Computed values

compound, symmetry, case, method, remark, result
wurtzite CuCl, P63mc, -1% uniaxial strain along [11-20], SevenNet-l3i5+D3(BJ) (machine-learned potential), -, strain-induced change in total energy 0.125 meV per atom; uniaxial stress (tension positive) -0.210 GPa
ordered In0.75Al0.25P0.25As0.75, R3m, "+1.5% biaxial strain in the (0001) plane, other dimensions held", DFT-LDA, -, "strain-induced change in total energy 5.417 meV per atom; average in-plane normal stress (+ tensile, − compressive) 2.231 GPa"
Sn3SeTe2, C2/m, -0.8% uniaxial strain along [010], PET-MAD-S 1.6 (machine-learned potential), -, strain-induced change in total energy 0.219 meV per atom; uniaxial stress (tension positive) -0.290 GPa
Ba2TiSnO6, P4/mmm, +1% biaxial strain in the (001) plane, GGA-PBEsol, -, "strain-induced change in total energy 2.420 meV per atom; average in-plane normal stress (+ tensile, − compressive) 3.078 GPa"
zinc tin trioxide (ZnSnO3), C2/m, "+3% uniaxial strain along [001], other dimensions held", rigid-ion Morse (force field), -, strain-induced change in total energy 6.957 meV per atom; uniaxial stress (tension positive) 6.050 GPa
Ag6SnSb, Pmm2, +3% biaxial strain in the (001) plane, GGA-PBEsol, doubtful, strain-induced change in total energy 11.72 meV per atom
indium(II) telluride (InTe), -, "freestanding sheet, +1% biaxial strain in its plane", MACE-MPA-0 (machine-learned potential), -, "strain-induced change in total energy 1.353 meV per atom; average in-plane stress σ_2D (+ tensile, − compressive) 0.504 N/m"
InGa2PAs2, P3m1, +3% uniaxial strain along [11-20], GGA-PBE, -, strain-induced change in total energy 5.666 meV per atom; uniaxial stress (tension positive) 2.469 GPa